At the DFT-r2SCAN level, the V$_{P}^{×}$ defect (site 5 of 7) in B$_3$Ga$_4$P$_7$ (#8) (42-atom cell) shows a net spin moment of the cell of 1 μB and a largest spin moment on one atom of 0.334 μB.
At the DFT-r2SCAN level, a neutral O vacancy (next to 2 Fe and 1 Sc) in ScBiFe2O6 (Amm2) (30-atom cell) (remark: not the ground state) shows a net spin moment of the cell of 28 μB and a largest spin moment on one atom of 3.827 μB.
According to DFT-PBEsol, the Ge$_{Sb}$ defect in a sheet of BiSbSeTe$_2$ (1 in 7) (remark: doubtful) has a net spin moment of the cell of 0.462 μB and a largest spin moment on one atom of 0.046 μB.
At the SCAN+rVV10 level, the Sb$_{Mo}$ defect in scheelite-type strontium molybdate (1 in 4) shows a net spin moment of the cell of 1 μB and a largest spin moment on one atom of 0.170 μB.
According to N12, the Pt$_{V}$ defect in B-vanadium pentoxide (#15) (1 in 8) has a net spin moment of the cell of 0.997 μB and a largest spin moment on one atom of 0.513 μB.
According to DFT-r2SCAN, the V$_{O}^{×}$ defect in manganese(II) oxide (MnO) (#166) (under -3.6% of biaxial strain in the (0001) plane, 28-atom cell) has a net spin moment of the cell of 0.000 μB and a largest spin moment on one atom of 4.430 μB.
At the DFT-r2SCAN level, the Zr$_{In}$ defect (site 2 of 3) in Ag$_3$CuIn$_4$Te$_8$ (#81) (1 in 8) shows a net spin moment of the cell of 0.993 μB and a largest spin moment on one atom of 0.569 μB.
At the DFT-r2SCAN level, the Y$_{Sr}$ defect (site 1 of 2) in O$_9$RuSr$_3$Zr$_2$ (#123) (1 in 6) (remark: doubtful) shows a net spin moment of the cell of 3.08 μB.
According to DFT-r2SCAN, the Sb$_{As}$ defect in As$_2$Co$_2$CuO$_8$ (#2) (1 in 8) (remark: doubtful) has a net spin moment of the cell of 28 μB.
According to DFT-r2SCAN, Ga substituting for Fe in FeSO4 (Pnma) (1 in 8) has a net spin moment of the cell of 27 μB and a largest spin moment on one atom of 3.464 μB.
According to DFT-PBEsol, Zr substituting for Hf in MgV2HfO6 (R3) (1 in 4) has a net spin moment of the cell of 16 μB and a largest spin moment on one atom of 1.578 μB.
According to DFT-PBEsol, the Co$_{Ru}$ defect in Ir$_3$Ru (#139) (1 in 8) (remark: doubtful) has a net spin moment of the cell of 1.91 μB.